First-principles data

N₂H₄* dissociation to NH₂NH* and H* on the Ir(111) surface at a Cp precoverage of 1.9 nm⁻², slab area 1.61 × 10⁻¹⁴ cm² per cell
functional: rev-vdW-DF2
remark: the layer has a lower arrangement that the search missed
N-H bond length in the transition state (breaking bond): 1.42 angstrom
magnitude of the imaginary vibrational wavenumber at the saddle point, slab kept rigid: 1122 cm-1
net Bader charge of the adsorbate at the transition state: 0.01 e
ZPE correction to the forward barrier: -0.19 eV

InP, Ga on the P site, charge -1, spin 1/2, about C1 symmetry, nucleus: P with 4 In at 2.56 to 2.57 Å, 4.24 Å from the atom with the most spin
functional: r²SCAN on HSE06 geometries
remark: the isotropic part lacks core polarization
³¹P isotropic hyperfine interaction a_iso: 69.8 MHz
b(³¹P) (A∥ = a + 2b): 19.1 MHz

clean Rh(111) single-crystal surface, ordered monolayer of the carboxylic acid C9H18O2 (R-COOH → RCOO* + ½ H2, R = octyl), 1-molecule cell, 4.02 molecules/nm²
functional: BEEF-vdW on rev-vdW-DF2 geometries
remark: this kind of calculation missed its lab check; such changes were mostly too negative
work-function modification Δϕ due to the coating: -1.22 eV

ZnO, defect pair of Ag on the Zn site and Li on the Zn site, charge -1, spin 1/2, about Cs symmetry, nucleus: Ag with 4 O at 2.02 to 2.31 Å, part of the defect and with the most spin
functional: r²SCAN on HSE06 geometries
remark: transition-metal guests' couplings missed their lab check; the orbital term is left out, and may be large
a_iso(¹⁰⁷Ag): -23.1 MHz
(A∥ − A_iso)/2 for ¹⁰⁷Ag: -24.1 MHz

bare Nb(110), ordered monolayer of the thiol C18H38S (R-SH → RS* + ½ H2, R = octadecyl), 5.21 molecules per nm², 2 per cell
functional: rev-vdW-DF2
remark: this kind of calculation missed its lab check; such changes were mostly too negative
work-function modification Δϕ due to the coating: -2.26 eV

H₃PO₄-promoted aqueous hydrolysis of the Si-H bond of the native-oxide-on-silicon model cluster Si(OSiH₃)₂(SiH₃)-H, 3 added explicit waters, c(etchant) = 1 mol/L, along the associative path
functional: r²SCAN-D4/SMD//B3LYP-D4
remark: this method missed its lab check; the change with temperature is unreliable
log10 of the reaction rate per bond in 1/s from the Eyring equation at 80 °C with 1 M etchant: -0.8
log10 of the reaction rate per bond in 1/s from the Eyring equation at 160 °C with 1 M etchant: -0.4

Hf in place of one Ni atom 0.1 Å below the Ni/Si-terminated NiSi(010) surface, axes b < a < c, Hf relaxes off the site
functional: rev-vdW-DF2
remark: this method missed its lab check on pure metals; metastable, as a structure with a displaced host atom lies lower
energy to replace one nickel atom with hafnium, using solid hafnium and ferromagnetic solid nickel as reservoirs: 0.21 eV
segregation energy ΔE_seg referenced to a like site 5.0 Å beneath the surface (negative values favour this site): -1.95 eV

corundum (Al₂O₃), Pb on the Al site, N↑ − N↓ equivalent to 1 μB at q = 0 and 0 μB at q = -1
functional: DD-r²SCAN
E(0/-) - E_VBM: 5.37 eV
E_CBM - E(0/-): 4.78 eV

amorphous ternary oxide containing indium and gallium in a mole ratio of 1 to 1, In atom (bonded to 5 O and 1 H; to 6 O without the defect; 2.05 Å from the defect) at an O vacancy holding one H (charge +1; as H on metal; the missing O was bonded to 2 In and 2 Ga; nearest metals Ga at 1.6 Å, In at 2.2 Å, In at 2.3 Å, Ga at 2.6 Å and Ga at 3.6 Å)
functional: LAK on r²SCAN geometries
remark: such values missed their lab check, which had only other elements; a learned potential made the glass
¹¹⁵In C_Q: -242 MHz

monoclinic As₂Se₃, Au on the As site, Wyckoff position 4e, coordinated by 3 Se at 2.43 Å on average
functional: HSE06
remark: spin-orbit coupling matters here, and is left out; less sure for a partly filled d or f shell
E(-/2-) - E_VBM: 1.49 eV
E_CBM - E(-/2-): 0.55 eV

GaN, defect pair of Si on the Ga site and F at an interstitial site, charge 0, Cs symmetry, local vibrational mode: the 7th highest of 10 found about its light atoms, shared by the defect's F and Si, in a phonon gap
functional: r2SCAN
remark: its lab check passed, but had no case like this; further local modes may be missing
change in harmonic wavenumber when the defect's silicon-28 atom is replaced by silicon-30: -3.4 cm-1
harmonic ¹⁴N → ¹⁵N isotope shift for an N atom 1.84 Å from the defect Si atom: -2.0 cm-1

amorphous InGaZnO_x (In/Ga/Zn molar ratio 3/1/1), O atom (bonded to 4 In; 3.54 Å from the defect) at an O vacancy (charge 0; the missing O was bonded to 4 In; nearest metals In at 1.8 Å, In at 2.1 Å, In at 2.4 Å, In at 2.6 Å and In at 3.8 Å)
functional: LAK on r²SCAN geometries
remark: such values missed their lab check; a learned potential made the glass
¹⁷O quadrupole coupling C_Q (eQV_zz/h): -1.78 MHz

amorphous ternary oxide containing indium and gallium in a mole ratio of 1 to 5, Ga atom (neighbours O at 1.83, 1.84, 1.99 and 2.26 Å; H at 1.57 Å; nearest metal In at 3.05 Å; 1.57 Å from the defect) at interstitial H (charge -1; as H on metal; nearest metals Ga at 1.6 Å, In at 2.1 Å, Ga at 3.0 Å, Ga at 3.0 Å and Ga at 3.3 Å)
functional: r2SCAN
remark: not checked against measurements; a learned potential made the glass; usually not the lowest form at this charge; without the cell's charged background, about 0.2 eV higher per unit of positive charge; with the core hole its sign may differ
initial-state Ga 1s binding energy relative to the average for gallium in the defect-free film: -0.39 eV
Ga 1s binding energy shift in the initial-state approximation, relative to the same atom without the defect: -0.43 eV

amorphous InGaZnO_x (In/Ga/Zn molar ratio 5/1/6), Zn atom (bonded to 4 O; 3.36 Å from the defect) at an O vacancy with one H 2.0 Å away (charge -1; as H on metal; the missing O was bonded to 1 In, 1 Ga and 1 Zn; the metals nearest to the vacant site are Zn at 1.6 Å, Ga at 1.7 Å, In at 2.3 Å, Zn at 3.4 Å and In at 3.4 Å)
functional: LAK on r²SCAN geometries
remark: such values missed their lab check; a learned potential made the glass; it may ionize in a larger cell; metals trap two of the electrons, and in HSE06 such forms are almost never as stable as charge +1
⁶⁷Zn NQCC (C_Q): 41.7 MHz

HfO₂/SiO₂ gate stack on Si(001), Si atom (bonded to 1 O at 1.61 Å and 2 Si at 2.29 Å; 0.0 Å from the defect's centre; 1.0 Å into the Si from the Si/SiO2 interface at the channel's upper face) at a Si dangling bond (backed by two Si and one O) (charge +1; 1.0 Å into the Si from the Si/SiO2 interface at the channel's upper face) in a stack
functional: HSE06
remark: one small model of the interface
q_Si (IAO, ground state): 0.85 e

zinc-blende ZnS in F-43m, vanadium (V, which isn't a vacancy) on Zn's site, net spin 2 μB at charge +1 and 3 μB at charge 0
functional: HSE06
remark: such barriers missed their lab check, and real ones can be far lower
electron capture barrier from Marcus theory (initial charge state +1): 0.63 eV
height of the crossing point above the initial-state minimum in the configuration coordinate diagram, hole capture at q = 0: 0.92 eV
Marcus activation energy for hole capture by the defect in charge state 0: 0.87 eV

reaction Ru(dmpd)2* → Ru(dmpd)* + dmpd* on Ru(0001) precovered with 3.8 NH per nm², 1.59 nm² cell, dmpd: 2,4-dimethylpentadienyl
functional: r²SCAN+rVV10//rev-vdW-DF2
remark: the same calculation in rev-vdW-DF2 missed its lab check on clean surfaces' barriers; the path may rise further; any barrier to entering the layer is left out; only an estimate, as no saddle converged
transition-state energy relative to the gas-phase reactant: -0.77 eV

beta-Si3N4 in P63/m, Mn on Si's site, charge -2, 5 unpaired electrons
functional: r²SCAN + T-matrix
remark: not checked against measurements; the defect's scattering is probably a little low; a charged defect's resonance can depend on the cell's size; leaves out scattering by the defect's spin or reorientation; this method makes the pure crystal's conductivity far too high
lowest resonant phonon-scattering frequency, sharp or broad, from the scattering phase shifts: 4.4 THz

clean Si(001)-2×1, band of the bend of OH bonded to Si (mixed with the Si-O stretch of OH bonded to Si; one mode per cell) at the reacting site after the step H2O(g) → OH* + H* (at the two atoms of one dimer (bare Si and bare Si)), 2.4 nm² cell
functional: r²SCAN+rVV10
remark: not checked against measurements; the product may have lower forms
IR intensity per cell with the field normal to the surface: 85 km/mol

MoO2Cl2 adsorbed on bare Au(111), coverage 0.86 per nm², intact
functional: r²SCAN+rVV10
remark: the real surface's reconstruction is left out
min. d(O–Au), adsorbate O to surface Au: 2.63 angstrom
maximum adsorption-induced Mo–O bond length change: 0.018 angstrom
maximum adsorption-induced Mo–Cl bond length change: 0.007 angstrom

polar orthorhombic (Pca21) HfO2 with La on 6.25% of the cation sites and compensating vacancies on 1.56% of the O sites, (001) film at -1% biaxial strain, one quasi-random Hf30La2O63 cell, uniform polarization reversal with oxygen crossing the cation planes, through Pbcm
functional: r²SCAN+rVV10
average relative displacement of anions and cations on polarization reversal: 0.688 angstrom
path-averaged Z* per anion: -2.02 e

MoO₂Cl₂(ads) → MoOCl₂(ads) + O(ads) on Mo(321) at a CO precoverage of 7.2 nm⁻², slab area 1.11 × 10⁻¹⁴ cm² per cell
functional: harmonic transition-state theory on optB88-vdW//rev-vdW-DF2
remark: the same calculation in rev-vdW-DF2 missed its lab check on clean surfaces' barriers; the layer rearranges into a higher form than its reference, and a lower one may exist; may be too fast, as any rise to the separated fragments isn't counted
decadic logarithm of the reactive sticking coefficient at 300 °C in the absence of blocking by the layer: 0.0

F adatom on Pt(111)
functional: RPBE
remark: not checked against measurements; the program warned about an electronic state
ΔE_ads from the free atom (negative = exothermic): -2.707 eV

amorphous ternary oxide containing indium and zinc in a mole ratio of 2 to 1, In atom (bonded to 6 O; 2.94 Å from the defect) at interstitial H (charge -1; as a hydroxyl; nearest metals Zn at 2.4 Å, In at 2.6 Å, In at 2.7 Å, Zn at 2.8 Å and In at 2.9 Å)
functional: HSE06 on r²SCAN geometries
remark: such values missed their lab check, which had only other elements; a learned potential made the glass; it may ionize in a larger cell; metals trap two of the electrons, and in HSE06 such forms are almost never as stable as charge +1; includes a lasting rearrangement of the glass
¹¹⁵In C_Q: -268 MHz